We ran r²SCAN+U on Y2MnSbO7 (space group Imma) and found that its Mn-projected spin moment magnitude from a calculation with spin-orbit coupling is 3.42 μB and its total spin moment M$_{spin}$ with spin–orbit coupling (SOC) is 4.00 μB per formula unit. When orthorhombic Sr$_4$Cu$_3$Ag (space group Pmm2, orthorhombic) is calculated with r²SCAN, the E$_f$ is -0.09 eV/atom. When orthorhombic ordered ScSI$_{0.5}$Cl$_{0.5}$ (space group Pmm2, orthorhombic) is calculated with r²SCAN+rVV10 shifted to the HSE06 gap, the static refractive index n(0) is 2.33, the high-frequency dielectric constant is 5.43, the real part of the complex refractive index at 589 nm is 2.51, the birefringence in the long-wavelength limit is 0.142, the optical anisotropy Δn (589 nm) is 0.218 and the direct-transition absorption onset at α = 1 × 10⁴ cm⁻¹ is 2.80 eV. We ran r²SCAN on Ca2NiPt4Sn3 (space group P-4m2) and found that its E$_f$ is -0.69 eV/atom.